Simulation summary

## hydrogen interstitial (H_i) in a-In-W-Zn-O with In:W:Zn = 3:1:2, 155-atom supercell, sample 4, E_F at the CBM, referenced to ½H₂
DD-PBE0 results
remark: a learned potential made the glass; not checked against measurements
lowest defect formation energy over all sites, charge state +1: -0.65 eV
lowest formation energy over sites at charge -1, considering only hydride configurations at -1: -0.22 eV

## an As dangling bond (backed by one Al, one Ga and one In) with added S near the interface of Al2O3 on As-terminated In0.5Ga0.5As(001), 0.8 Å into the In0.5Ga0.5As from interface 2, the lower As-terminated (001) face of In0.5Ga0.5As against Al2O3
r2SCAN meta-GGA results
remark: one site in one model; the site was built around H, so may be tight; a lower structure may be missing; the passivant also bonds to other atoms; a nearby site is lower; a lower state of another sort isn't counted; not checked against measurements
sulfur binding energy (positive when bound, relative to the free atom) for a charge-conserving reaction at q = -1: 3.73 eV
binding energy relative to an isolated S atom with the Fermi level at the conduction band minimum of In₀.₅Ga₀.₅As (positive = bound): 3.73 eV

## GaAs(110), with one OH on each top Ga and one H on each top As, band of the antisymmetric Si-C stretch of CH3 bonded to Si (mixed with the rock of CH3 bonded to Si; 2 modes per cell) at the reacting site after the step O-H* + SiMe3(NMe2) → O-SiMe3* + HNMe2, 1.4 nm² cell
DFT (PBEsol) results
remark: the product may have lower forms
intensity-weighted harmonic frequency ΣI_iω_i/ΣI_i: 657 cm^-1

## alpha-Al₂O₃ (space group R-3c), pair made of a chlorine substitutional on oxygen and an oxygen self-interstitial, charge 0, spin 1/2, about C1 symmetry, nucleus: Cl with 4 Al at 2.16 to 2.31 Å, part of the defect, 3.12 Å from the atom with the most spin
HSE06 hybrid DFT results
remark: this charge is never the stable one; the isotropic part lacks core polarization; in a test radical the isotropic part was over 25% off the all-electron value
smallest-magnitude principal value of the ³⁵Cl hyperfine tensor: -2.55 MHz
intermediate-magnitude principal value of the ³⁵Cl hyperfine tensor: -2.91 MHz
chlorine-35 hyperfine interaction principal value of greatest magnitude: -3.07 MHz

## cubic diamond (C), pair made of tin on a lattice site and a carbon self-interstitial, ground-state structure at each charge state q
r2SCAN meta-GGA results
remark: depends on the cell's size; the spin is unsure
(0/-) CTL above the VBM: 2.60 eV
pressure dependence of the (0/-1) level above E_V, d(E_T − E_V)/dP: 2 meV/GPa
pressure coefficient of the depth of the (0/-1) charge transition level below the conduction band edge: 3 meV/GPa

## wurtzite AlN (space group P63mc), O on N's site next to Sc on Al's site, charge -1, Cs symmetry, atom: the defect's O, with 3 Al and 1 Sc as neighbours
PBEsol at r²SCAN's lattice results
ω_E (stiffest axis, all other atoms clamped): 697 cm^-1

## α-cristobalite SiO₂(101) with 4.9 Q³ silanols/nm², surface O atom (bonded to H and Si, and to Ru of the adsorbate; level with the adsorbate-free surface's top heavy atom) beside the adsorbed product of the step O-Ru(C5H5)* + HCOOH → O-Ru(O2CH)* + CpH (earlier: RuCp2 binds at O-H and loses Cp as CpH), areal coverage of 0.61 per square nanometer
r²SCAN+rVV10 results
remark: the product may have lower forms
bond length d(O-H): 0.96 Å
bond length d(O-Si): 1.68 Å
interatomic distance of the O-Ru bond (substrate to adsorbate): 2.17 Å

## zinc-blende GaP (space group F-43m), pair made of a nitrogen substitutional on phosphorus and a phosphorus-site vacancy, charge 0, spin 1/2, about C1 symmetry, nucleus: Ga with 3 P at 2.38 to 2.48 Å, 3.94 Å from the atom with the most spin
PBEsol on HSE06 geometries results
remark: this charge is never the stable one; the isotropic part lacks core polarization
isotropic hf interaction constant a of ⁶⁹Ga: 442 MHz
⁶⁹Ga anisotropic hyperfine parameter b (A∥ = a + 2b): 11.2 MHz

## BAs(111) (space group F-43m), 19.3 Å slab, cut between atomic planes 2.07 Å apart, with B outermost on one side and As on the other, reconstructed in a cell of 3.38 × 5.86 Å, on the side cut with B outermost, for the B atom 1.35 Å below the outermost atom
r2SCAN meta-GGA results
remark: may depend on the slab's thickness
Bader charge: 0.13 e
nearest-neighbour B-B distance: 1.639 Å

## bare Mo(110), ordered monolayer of the thiol C6HF5S (R-SH → RS* + ½ H2, R = pentafluorophenyl), 2.86 molecules per nm², 1 per cell
rev-vdW-DF2 results
remark: this kind of calculation missed its lab check; a packing with broken molecules is lower, so the layer may not last
d_SAM (top uncoated-surface atom to top adsorbate atom, excl. H): 6.6 Å

## SiH₂I₂* → SiHI₂* + H* on Ta-precovered, Si-terminated TaSi₂(10-12) (17.7 Ta/nm²), 1.53 nm² surface supercell
rev-vdW-DF2 results
remark: this method missed its lab check on clean surfaces' barriers; the layer has a lower arrangement that the search missed; the surface itself rearranges; only an estimate, as no saddle converged; a reactant or product has no intact minimum; the clean surface's value is doubtful; it binds differently on the clean surface
transition-state energy relative to that on the clean surface, both referenced to the gas phase: 0.31 eV

## amorphous ternary oxide containing gallium and zinc in a mole ratio of 2 to 1, Ga atom (bonded to 4 O; 2.67 Å from the defect) at interstitial H (charge -1; as a hydroxyl; nearest metals Zn at 2.2 Å, Zn at 2.5 Å, Ga at 2.5 Å, Ga at 2.7 Å and Ga at 2.7 Å)
LAK on r²SCAN geometries results
remark: such values missed their lab check; a learned potential made the glass; the structure isn't a minimum in HSE06; metals trap two of the electrons; includes a lasting rearrangement of the glass
⁷¹Ga C_Q: 20.2 MHz

## the reaction Co(iPr-amd)2* → Co(CH3CH(CH2)NC(CH3)NCH(CH3)CH3)(iPr-amd)* + H* on Co/Si-terminated CoSi(100) precovered with 2.6 CH3 per nm², 1.56 nm² cell, iPr-amd: N,N'-diisopropylacetamidinate
harmonic transition-state theory on optB88-vdW//rev-vdW-DF2 results
remark: the same calculation in rev-vdW-DF2 missed its lab check on clean surfaces' barriers; may be too fast, as any rise to the separated fragments isn't counted
log10 of the unblocked reaction probability per gas-surface encounter at 300 °C (no blocking by the layer): 0.0

## initially bare TiN(100), then modified (added Cl: 8.4 per nm²), recoil ejection of TiCl from the surface, kick along the outward normal to the group TiCl as a whole, which has 5 Ti-N bonds to the surface and whose Ti lies 2.21 Å below the highest atom, 0.71 nm² cell at 0 K, one trajectory after a recoil of 10.87 eV
r²SCAN molecular dynamics results
force pulling the TiCl fragment back toward the surface at 224.99 fs: 0.28 eV/Å

## quartz-type GeO₂, magnesium substitutional on germanium, total magnetization (μB): 0 for q = 0, 1 for q = -1, metastable minimum for q = -1
HISS results
remark: it has rearranged away from the named sites; such values missed their lab check
vertical photoionization energy for electron emission from charge state -1: 3.40 eV
vertical optical emission energy, defect to valence band, charge -1 before capture: 3.52 eV

## bare monoclinic WO₃(001) substrate, ordered monolayer of the phosphonic acid C6H6F9O3P (R-PO(OH)2 → RPO3H* + H*, R = 1H,1H,2H,2H-perfluorohexyl, H* on a surface anion), 1.84 molecules/nm², 1 per cell
BEEF-vdW on rev-vdW-DF2 geometries results
remark: this kind of calculation missed its lab check; such changes were mostly too negative; protons moved, so the layer isn't quite the equation's product
work function shift ΔΦ on coating (vacuum-level step, excluding band bending): -0.49 eV

## CuAu-I ordered InGaAs₂, pair made of a sulfur substitutional on arsenic and a zinc substitutional on gallium, In and Ga in alternate (001) planes (the real alloy is mostly random), charge 0, atom: Zn with 3 As at 2.45 to 2.46 Å and 1 S at 2.58 Å, part of the defect
PBEsol ΔSCF on r²SCAN geometries results
remark: such values missed their lab check, which had only other elements; one k-point can split like atoms by about 0.3 eV
Zn 2p XPS chemical shift vs. Zn on the Ga site (q = -1): 0.43 eV

## Rh(C2H4)2Cp adsorbed on Rh(100)
rev-vdW-DF2 results
remark: an adsorbate's ring lies on the surface, and has nearly left its metal; some starts fell apart, so it may be short-lived
rhodium–hydrogen bond length in the adsorbate: 1.90 Å

## α-GaN, pair made of an indium substitutional on gallium and a hydrogen interstitial, ground-state structure at each charge state q
r2SCAN meta-GGA results
remark: not checked against measurements
lowest principal value of the defect elastic dipole, q = -1, Fermi energy at the valence-band maximum (expansion positive): 11.3 eV
second-largest principal value of the elastic dipole tensor P_ij at q = -1 with the Fermi level at the valence band edge (positive sign for expansion): 12.2 eV
highest principal component of the elastic dipole tensor, P_max (charge state -1, Fermi level at the valence band maximum, positive for expansion of the host): 17.7 eV

## interstitial O near the interface of HfO2/SiO2 on Si(110), 1.6 Å into the amorphous HfO2 from interface 3, the second interface of SiO2 with HfO2, bonded to 2 Hf + 1 O at charge 0, bonded to 3 Hf at charge -2
HSE06 hybrid DFT results
remark: one site in one model; its depth differs with its charge
net spin magnetic moment in charge state -1: 1 Bohr magnetons
distance from the O atom to its nearest bonded neighbor, Hf, in the -1 charge state: 2.084 Å
IAO charge of the O atom, charge state -1: -0.49 e
maximum Hirshfeld spin moment on a single atom (O), charge state -1: 0.77 Bohr magnetons

## the reaction CH3CHOH* → CH3CHO* + H* on Ni(111)
harmonic transition-state theory on r²SCAN+rVV10//rev-vdW-DF2 results
remark: the same calculation in rev-vdW-DF2 missed its lab check on barriers
log10(k_1/s⁻¹), forward step, T = 200 °C: 6.7
log10(k_1/s⁻¹), forward step, T = 300 °C: 7.8
log10(k_1/s⁻¹), forward step, T = 400 °C: 8.7
log10(k_rev/s⁻¹) at 300 °C, per site at unit coverages: 1.6

## thermal ALD of HfN on Hf/N-terminated HfN(100) from HfCpCl3, then (CH3)2NNH2, doses: 10 Pa for 2 s then 100 Pa for 10 s, with 5 s purges
a mean-field microkinetic model on optB88-vdW//rev-vdW-DF2 (worse than guessing on published processes) results
remark: this model missed its lab check; the model lacks some of a nitride's states, so a lack of growth may be false; growth from the precursor alone may be false; the model has no sink for the precursor's carbon, so any that stays limits growth; saturation is unsure, as dense layers rebuild the surface; no growth of HfN, with solid C favoured; that may be false, as this functional puts deposition too far uphill
net growth per cycle (GPC) of Hf at 300 °C: 0.00 atoms/nm²
net growth per cycle (GPC) of N at 300 °C: 0.00 atoms/nm²
net growth per cycle (GPC) of Hf at 400 °C: 0.014 atoms/nm²
net growth per cycle (GPC) of N at 400 °C: 0.019 atoms/nm²

## β-Ga2O3 (space group C2/m), Fe on Ga's site next to Ge on Ga's site, charge 0, spin 2, on the Ga site with 4 O at a mean 1.84 Å and the Ga site with 6 O at a mean 2.00 Å, about C1 symmetry, nucleus: Ge with 4 O at 1.73 to 1.78 Å, part of the defect, 3.32 Å from the atom with the most spin
PBEsol on HSE06 geometries results
remark: the isotropic part lacks core polarization
isotropic hyperfine coupling A_iso of the ⁷³Ge nucleus: -1.71 MHz
⁷³Ge axial hyperfine parameter b (defined by A∥ = a + 2b): 0.07 MHz

## Si₂N₂O (space group Cmc2₁), interstitial palladium (Pdᵢ) diffusion, path: the lowest for long-range travel along one line, charge +1
r2SCAN meta-GGA results
remark: a rival form or path lies close; the supercell may bias an open shell's anisotropy; not checked against measurements
migration energy E_m at ΔV/V_0 = -1.5% (hydrostatic): 0.402 eV
migration energy E_m at ΔV/V_0 = +1.5% (hydrostatic): 0.265 eV
diffusion barrier at -2% equibiaxial strain in the (001) plane: 0.525 eV
diffusion barrier at +2% equibiaxial strain in the (001) plane: 0.200 eV
activation energy for migration with uniaxial stress along [100] giving -1% strain: 0.334 eV
activation energy for migration with uniaxial stress along [100] giving +1% strain: 0.327 eV

## the gas-phase oxidative addition RhCl(CO)2 + GeH4 → RhH(GeH3)Cl(CO)2
r²SCAN-D4//ωB97X-D3(BJ) results
remark: the same calculation in ωB97M-V missed its lab check on transition metals' reaction enthalpies
ΔH_rxn at 298 K: -75.2 kJ/mol

## orthorhombic Hf0.5Zr0.5O2(100) on amorphous SiO2, Hf atom (bonded to 6 O at 1.99 to 2.31 Å; 5.5 Å from the defect's centre; 1.4 Å into the orthorhombic Hf0.5Zr0.5O2 from the interface) at an O vacancy with added 2 H (charge +4; 0.4 Å into the amorphous SiO2 from the interface) in a stack
HSE06 ΔSCF results
remark: atoms' shifts narrowly missed their lab check; one small model of the interface; the alloy is an ordered stand-in; the passivant doesn't stay bonded at the defect; the frozen core made Hf's shifts 21% too large in test molecules
Hf 4f binding-energy shift relative to the defect-free orthorhombic Hf₀.₅Zr₀.₅O₂ mean line: 0.92 eV

## adsorbate-free InAs(110), band of the antisymmetric N-C stretch of CH3 bonded to N (one mode per cell) at the reacting site after the step SiMe3(NMe2) → SiMe3* + NMe2*, 1.6 nm² supercell
r²SCAN+rVV10 results
remark: not checked against measurements; the product may have lower forms
surface-normal component of the infrared intensity per cell: 1.3 km/mol

## 4H-SiC, pair made of a chlorine substitutional on carbon and a titanium substitutional on silicon, 4H polytype, charge -1, spin 1, on the quasi-cubic site of C and the quasi-cubic site of Si, about Cs symmetry, nucleus: Ti with 4 C at 2.05 to 2.47 Å and 1 Cl at 2.37 Å, part of the defect and with the most spin
r²SCAN on HSE06 geometries results
remark: transition-metal guests' couplings missed their lab check; much of the isotropic part may be the PAW potential's error; the orbital term is left out, and may be large; in a test radical the isotropic part was over 25% off the all-electron value
⁴⁷Ti isotropic hyperfine coupling constant: 13.7 MHz

## amorphous HfO2 with 6.7 F per nm², C atom (bonded to 2 O) of intact adsorbed CO2, coverage 0.84 per nm²
HSE06 ΔSCF on r²SCAN+rVV10 geometries results
remark: not checked against measurements; one small patch, and a learned potential made the glass; the surface is metastable, as it has a lower form; a bond of the surface opens; less sure, as electrons probably drifted into a level that the hole pulls down
C 1s BE shift from C with 2 bonded O neighbors in CO₂ vapor: -0.37 eV

## IrO₂ (space group P4₂/mnm), manganese substitutional on iridium
r2SCAN meta-GGA results
remark: not checked against measurements
Mn impurity formation energy, referenced to bulk Mn and bulk Ir: -2.93 eV

## the aqueous cleavage of the Si-Ge bond of Si(GeH3)3-GeH3 (a cluster model of SiGe) by HF with H3O⁺, 3 further explicit waters, etchant at 1 mol/L, its parts already together, direct path with no adduct
r²SCAN-D4/SMD//B3LYP-D4 results
remark: this method missed its lab check; the change with temperature is unreliable; ωB97M-V's barriers for Ge and SiGe are far above those from measured etch rates
log10 of the per-bond transition state theory rate in s⁻¹ at 80 °C with 1 M preformed etchant complex: -10.9

## Ni2Al3 (space group P-3m1), free-standing 0.4 nm thick (11-20) film, 2 atomic layers, 300 K, current along [0001]
r2SCAN meta-GGA results
remark: not checked against measurements
width-normalised Sharvin conductance G_Sh/W: 5.26 G₀/nm
ballistic Landauer conductance per cross-sectional area G/A: 1.02 ×10¹⁵ S/m²
area-normalized ballistic conductance relative to bulk: 2.38
fraction of bulk conductivity at the same constant scattering time: 1.72